First-principles data

1. CrRhNi2 (space group F222), neutral Ni vacancy (site 2 of 2), 32-atom cell: r2SCAN+rVV10 (remark: doubtful) average DOS within approximately ±0.4 eV of the Fermi level 1.131 states/eV per atom, spin polarisation near the Fermi level -1.22 %, net μ_spin per cell 0.854 μB, largest atomic spin magnetic moment 2.625 μB
2. CaMnIn4Se8 (space group R3m): LDA average DOS within approximately ±0.4 eV of the Fermi level 0.153 states/eV per atom, spin polarisation near the Fermi level 70.74 %, largest atomic spin magnetic moment 4.570 μB
3. Ag5Y (space group F-43m): r²SCAN average DOS within approximately ±0.4 eV of the Fermi level 0.479 states/eV per atom
4. Ba2BiCu3O6 (space group P4/mmm): r2SCAN+rVV10 average DOS within approximately ±0.4 eV of the Fermi level 0.424 states/eV per atom
5. Ge2LaNdNi4Sb2 (space group Imma): vdW-DF2 average DOS within approximately ±0.4 eV of the Fermi level 0.744 states/eV per atom, spin polarisation near the Fermi level 26.06 %, largest atomic spin magnetic moment 3.085 μB
6. LaPd9Y2 (space group P4/mmm), neutral N at an interstitial site (N_i), 24-atom supercell: vdW-DF3-opt1 average DOS within approximately ±0.4 eV of the Fermi level 0.262 states/eV per atom
7. C2Mo3Si (space group P6_3/mmc), Nb substitutional on Mo (Nb_Mo) (6-fold site), on 1 of 24 sublattice sites: HSE (remark: doubtful: the cells may differ in a second way, such as a distortion that only some of them made, so their differences needn't come from the stated change) average DOS within approximately ±0.4 eV of the Fermi level 0.477 states/eV per atom
8. Nb5OPt3 (space group P6_3/mcm), neutral antisite Pt on the Nb sublattice (Pt_Nb) (8-fold site), 36-atom supercell: GGA-PBEsol average DOS within approximately ±0.4 eV of the Fermi level 0.654 states/eV per atom
9. Y2CuTe (space group P21/m), Co substituting for Cu, 1 in 8: BLYP average DOS within approximately ±0.4 eV of the Fermi level 0.728 states/eV per atom
10. ScSe8Zr4 (space group R-3m), neutral antisite Zr on the Se sublattice (Zr_Se) (4-fold site), 26-atom supercell: GGA-PBEsol average DOS within approximately ±0.4 eV of the Fermi level 0.489 states/eV per atom
11. Au5In9Sn (space group Cm), Pd substituting for Au (site 1 of 5), 1 in 15: GGA-PBEsol average DOS within approximately ±0.4 eV of the Fermi level 0.342 states/eV per atom
12. PtFe (space group Pmma): HISS average DOS within approximately ±0.4 eV of the Fermi level 0.382 states/eV per atom, spin polarisation near the Fermi level -44.53 %, largest atomic spin magnetic moment 3.458 μB [experiment: PtFe (chemically ordered): ordered moment 2.8 μB (for Fe, neutron diffraction)]